Computed values

B1 CdO, (001) plane strained biaxially by +1%; DFT (r2SCAN); N(E) within ~0.2 eV of E<sub>F</sub>: 0.052 states/eV per atom; E<sub>strained</sub> − E<sub>unstrained</sub>: 1.611 meV per atom; mean in-plane normal stress in the tension-positive convention: 2.080 GPa
PtNi<sub>5</sub> in P-62m, #189; MS-B86bl; N(E) within ~0.2 eV of E<sub>F</sub>: 1.133 states/eV per atom; spin polarization near the Fermi level: -71.81 %; largest local spin magnetic moment μ<sub>spin</sub>: 0.781 μ_B
CrPt<sub>6</sub>Cu in Fm-3m, #225, under 6 GPa pressure; DFT-LDA; N(E) within ~0.2 eV of E<sub>F</sub>: 1.073 states/eV per atom; spin polarization near the Fermi level: 22.79 %; largest local spin magnetic moment μ<sub>spin</sub>: 2.032 μ_B
orthorhombic Ag<sub>3</sub>Sn, (100) plane strained biaxially by -2%; hybrid DFT (HSE06); N(E) within ~0.2 eV of E<sub>F</sub>: 0.206 states/eV per atom; E<sub>strained</sub> − E<sub>unstrained</sub>: 7.321 meV per atom; mean in-plane normal stress in the tension-positive convention: -3.053 GPa
VCr<sub>7</sub> in I4/mmm, #139; DFT (r2SCAN); N(E) within ~0.2 eV of E<sub>F</sub>: 0.537 states/eV per atom
Co<sub>7</sub>Al<sub>2</sub> in P-3m1, #164; BEEF-vdW; N(E) within ~0.2 eV of E<sub>F</sub>: 1.217 states/eV per atom; spin polarization near the Fermi level: -73.13 %; largest local spin magnetic moment μ<sub>spin</sub>: 1.662 μ_B
LaIrPb<sub>2</sub> in Cmcm, #63; DFT-LDA; N(E) within ~0.2 eV of E<sub>F</sub>: 0.567 states/eV per atom
PtAl4Si in P4/mmm; BEEF-vdW; N(E) within ~0.2 eV of E<sub>F</sub>: 0.286 states/eV per atom
Fe<sub>3</sub>PtNi<sub>4</sub> in C2/m, #12, (010) plane strained biaxially by -1.5%; hybrid DFT (HSE06); N(E) within ~0.2 eV of E<sub>F</sub>: 0.261 states/eV per atom; spin polarization near the Fermi level: -23.94 %; largest local spin magnetic moment μ<sub>spin</sub>: 3.375 μ_B
Hf<sub>2</sub>CrN in P6<sub>3</sub>/mmc, #194; DFT (r2SCAN) (remark: not the ground state); N(E) within ~0.2 eV of E<sub>F</sub>: 0.582 states/eV per atom; spin polarization near the Fermi level: 23.59 %; largest local spin magnetic moment μ<sub>spin</sub>: 3.097 μ_B
TaFeGa<sub>5</sub> in P4/mmm, #123; DFT (r2SCAN); N(E) within ~0.2 eV of E<sub>F</sub>: 0.465 states/eV per atom
Ir<sub>2</sub>Co<sub>3</sub>Ag in P3m1, #156; OFR2; N(E) within ~0.2 eV of E<sub>F</sub>: 0.922 states/eV per atom; spin polarization near the Fermi level: -16.31 %; largest local spin magnetic moment μ<sub>spin</sub>: 1.883 μ_B
Sr<sub>2</sub>CaGa<sub>2</sub>As<sub>4</sub> in C2/m, #12, lattice parameters set to Sr<sub>2</sub>CaIn<sub>2</sub>As<sub>4</sub> values; vdW-DF; N(E) within ~0.2 eV of E<sub>F</sub>: 0.074 states/eV per atom
La<sub>2</sub>Pt<sub>2</sub>SiGe<sub>3</sub> in Amm2, #38, uniaxial strain ε = -1.5% along [001]; OFR2; N(E) within ~0.2 eV of E<sub>F</sub>: 0.360 states/eV per atom
Rh<sub>2</sub>Al<sub>2</sub>Sn in P-3m1, #164, lattice parameters set to Rh<sub>2</sub>In<sub>2</sub>Sn values; DFT (r2SCAN); N(E) within ~0.2 eV of E<sub>F</sub>: 0.455 states/eV per atom
MnPd4Cu3Ni in Fmm2, at 4 GPa; hybrid DFT (HSE06); N(E) within ~0.2 eV of E<sub>F</sub>: 0.239 states/eV per atom; spin polarization near the Fermi level: -11.40 %; largest local spin magnetic moment μ<sub>spin</sub>: 4.196 μ_B